{"formula": "the reaction CH2C(CH2)NC* → CH2CCH2* + CN* on Ni-terminated δ-Ni2Si(100) (axes b < a < c) precovered with 8.6 SiCl per nm²", "case": "1.05 nm² cell", "xc": "rev-vdW-DF2", "remark": "the layer has a lower arrangement that the search missed; the layer rearranges into a higher form than its reference, and a lower one may exist", "transition-state N–C bond length for the bond being broken [angstrom]": 1.84, "modulus of the imaginary harmonic frequency of the transition structure on a rigid slab [1/cm]": 514, "total net Bader charge of the adsorbed species in the TS geometry [e]": -0.26, "ZPE difference between transition state and initial state [eV]": -0.03}
{"formula": "the reaction N(CH3)2* → CH3N* + CH3* on Al-terminated D023-ZrAl3(110)", "xc": "rev-vdW-DF2", "transition-state N–C bond length for the bond being broken [angstrom]": 2.25, "modulus of the imaginary harmonic frequency of the transition structure on a rigid slab [1/cm]": 467, "total net Bader charge of the adsorbed species in the TS geometry [e]": -1.42, "ZPE difference between transition state and initial state [eV]": -0.16}